Calculated properties

With transition-state theory on r2SCAN+rVV10, we obtain for the reaction C3H9OSi* + H2O → C3H10OSi + OH* at a full inhibitor layer of (dimethylamino)trimethylsilane (bound by SiMe3(NMe2) + H* → SiC3H9* + C2H7N; 2.5 per nm²) on disordered RuO2 layer on Ru(0001), with 3.8 OH per nm² (a model of ruthenium's native oxide) (lateral cell area 1.57 nm², under 10 Pa of gas) (remark: this method missed its lab check on layers' densities and losses; a higher saddle may lie on the way; a structure isn't fully relaxed; its electronic state is in doubt; one patch of a glass that a learned potential made; the loss may only thin the layer) a log10 of the net rate per site in s⁻¹ at 150 °C, ignoring competing reactions of -2.7, a log10 of the net rate per site in s⁻¹ at 250 °C, ignoring competing reactions of -2.2, a log10 of the net rate per site in s⁻¹ at 350 °C, ignoring competing reactions of -1.8 and a log10 of the net rate per site in s⁻¹ at 450 °C, ignoring competing reactions of -1.5.
With RPBE//r2SCAN+rVV10, we obtain for the reaction HfCp2Cl2 → Hf(C5H5)Cl2* + C5H5* (HfCp2Cl2 = dichlorobis(cyclopentadienyl)hafnium) on bare cubic TaN(100), distorted (1.54 nm² periodic slab model) (remark: r2SCAN+rVV10 missed its lab check on barriers; a higher saddle may lie on the way; a structure isn't fully relaxed; its electronic state is in doubt; the ideal slab's distortion is peculiar to this cell; the saddle covers only part of the step) an activation barrier from the adsorbed state of 0.40 eV and a ΔE‡ relative to the separated reactants of 0.33 eV.
With transition-state theory on r2SCAN+rVV10, we obtain for the reaction [C4H9S]* + Si(NCO)4 → NCO* + [C4H9S]Si(NCO)3 at a full inhibitor layer of butanethiol (bound by BuSH → C4H9S* + ½ H2; 5.9 per nm²) on clean Mo(110) surface (lateral cell area 1.54 nm², under 10 Pa of gas) (remark: not checked against measurements; from a constrained structure, not a true saddle; the top may be a constrained point on the way into the layer; with estimated vibrations) a log10 of the net rate per site in s⁻¹ at 150 °C, ignoring competing reactions of -26.6, a log10 of the net rate per site in s⁻¹ at 250 °C, ignoring competing reactions of -22.7 and a log10 of the net rate per site in s⁻¹ at 350 °C, ignoring competing reactions of -20.0.
With transition-state theory on HSE06-D3(BJ)//r2SCAN+rVV10, we obtain for the reaction HfCl4 → HfCl3* + Cl* at a full inhibitor layer of (dimethylamino)trimethylsilane (bound by SiMe3(NMe2) + H* → SiC3H9* + C2H7N; 2.8 per nm²), less one molecule per cell, on wurtzite-phase ZnO(0001) hydroxylated to a coverage of 5.6 bridge-bonded OH per nm² (lateral cell area 1.44 nm², under 10 Pa of gas) (remark: not checked against measurements; the polar slab has an unscreened field; with estimated vibrations) a lg(k/s⁻¹) for the reaction starting from the adsorbed state, 250 °C of 7.1.
Calculations on the reaction C3H3N2* + H* → imidazole at a full inhibitor layer of imidazole (bound by imidazole + OH* → C3H3N2* + H2O; 3.3 per nm²) on OH-terminated amorphous HfO2 (6.7 OH nm⁻²) (1.19 nm² periodic slab model) with transition-state theory on HSE06-D3(BJ)//r2SCAN+rVV10 (remark: r2SCAN+rVV10 missed its lab check on layers' densities and losses; one patch of a glass that a learned potential made) yield a log10 of the forward reaction rate constant in s⁻¹, T = 250 °C of 11.6.
Calculations on the reaction C4H7O2* + H2O → nPrCOOH + OH* at a full inhibitor layer of butanoic acid (bound by nPrCOOH → C4H7O2* + ½ H2; 6.1 per nm²) on clean Cu(111) surface (1.48 nm² periodic slab model) with rev-vdW-DF2//r2SCAN+rVV10 (remark: r2SCAN+rVV10 missed its lab check on layers' densities and losses; a higher saddle may lie on the way; a lower path may exist) yield a ΔE‡ relative to the separated reactants of 0.51 eV.
Calculations on the reaction Cl* + MoOCl4 → MoOCl5* (bound by one of its O in the place of that Cl) on alpha-cristobalite SiO2(101) with a surface Cl concentration of 4.9 atoms nm⁻² (lateral cell area 1.63 nm², under 10 Pa of gas) with transition-state theory on r2SCAN+rVV10 (remark: this method missed its lab check on sticking probabilities; with estimated vibrations) yield an Arrhenius activation energy of the reaction from the adsorbed state at 250 °C of 1.39 eV, a log10 of the frequency factor for reaction of the adsorbed molecule in s⁻¹ at 250 °C of 11.4, a lg(k/s⁻¹) for the reaction starting from the adsorbed state, 250 °C of -2.0, a log10 of the back-reaction rate constant in s⁻¹ at 250 °C of 1.6 and a log10 of forward reaction events per site per second at 250 °C, disregarding the reverse reaction of -11.0.
Calculations on the reaction [C6H6N]* + WOCl4 → Cl* + [C6H6N]WOCl3 at a full inhibitor layer of aniline (bound by aniline → C6H6N* + ½ H2; 4.5 per nm²) on clean TiN(100) (lateral cell area 1.78 nm², under 10 Pa of gas) with transition-state theory on optB88-vdW//r2SCAN+rVV10 (remark: not checked against measurements; from a constrained structure, not a true saddle; in the adsorbed product the ligand only bridges to the surface; other bonds change too; the top may be a constrained point on the way into the layer; with estimated vibrations) yield a log10 of the back-reaction rate constant in s⁻¹ at 400 °C of 4.5.
Calculations on the reaction O-H* + HfCp(NMe2)3 → O-Hf(NMe2)3* + CpH (with further changes of bonds; HfCp(NMe2)3 = (cyclopentadienyl)tris(dimethylamido)hafnium) on rutile SnO2(110), hydroxylated (terminal OH: 4.7 nm⁻², bridging OH: 4.7 nm⁻²) (lateral cell area 1.29 nm², under 10 Pa of gas) with transition-state theory on HSE06-D3(BJ)//r2SCAN+rVV10 (remark: r2SCAN+rVV10 missed its lab check on sticking probabilities; a higher saddle may lie on the way; a lower path may exist; an electron probably moves on adsorption; other bonds change too; sensitive to the slab's thickness; with estimated vibrations) yield a log10 of the net rate per site in s⁻¹ at 150 °C, ignoring competing reactions of -6.1, a log10 of the net rate per site in s⁻¹ at 250 °C, ignoring competing reactions of -5.8, a log10 of the net rate per site in s⁻¹ at 350 °C, ignoring competing reactions of -5.6 and a log10 of the net rate per site in s⁻¹ at 450 °C, ignoring competing reactions of -5.4.
With transition-state theory on r2SCAN+rVV10, we obtain for bis(cyclopentadienyl)dimethylhafnium adsorbed on a full inhibitor layer of trimethoxy(propyl)silane (bound by Si(nPr)(OMe)3 → SiC6H15O3* + ½ H2; 1.9 per nm²) on bare Ru(0001) (1.57 nm² cell) (remark: not checked against measurements; with estimated vibrations) an activation energy for molecular desorption from the Arrhenius equation at 250 °C of 0.57 eV, a lg(A/s⁻¹) for desorption of the undissociated molecule, T = 250 °C of 17.8, a log10 k_des (k_des in s⁻¹) for desorption of the intact molecule at 150 °C of 10.9 and a log10 k_des (k_des in s⁻¹) for desorption of the intact molecule at 250 °C of 12.3.
Calculations on the reaction O-H* + HfCp(NMe2)3 → O-Hf(NMe2)3* + CpH (HfCp(NMe2)3 = (cyclopentadienyl)tris(dimethylamido)hafnium) on hydroxyl-covered hexagonal La2O3(0001) (OH coverage 10.0 nm⁻²) (1.20 nm² periodic slab model) with optB88-vdW//r2SCAN+rVV10 (remark: not checked against measurements; other bonds change too; the slab has a lower form; the surface has many forms, and lower ones may exist) yield a ΔE_rxn (separated reactants → adsorbed products) of -1.49 eV, a reaction energy from the separated reactants to the separated products of -1.00 eV and an E_des of the gaseous product of 0.49 eV.
Calculations on bis(ethylcyclopentadienyl)ruthenium adsorbed on a full inhibitor layer of butanethiol (bound by BuSH + NH2* → C4H9S* + NH3; 3.4 per nm²), less one molecule per cell, on Si(100)-2×1 fully covered by H–Si–Si–NH2 dimers with the same orientation along the row (1.18 nm² periodic slab model) with transition-state theory on optB88-vdW//r2SCAN+rVV10 (remark: not checked against measurements; crowded by its periodic images; with estimated vibrations) yield an activation energy for molecular desorption from the Arrhenius equation at 250 °C of 1.34 eV, a log10 k_des (k_des in s⁻¹) for desorption of the intact molecule at 150 °C of 2.3, a log10 k_des (k_des in s⁻¹) for desorption of the intact molecule at 250 °C of 5.4 and a log10 k_des (k_des in s⁻¹) for desorption of the intact molecule at 350 °C of 7.4.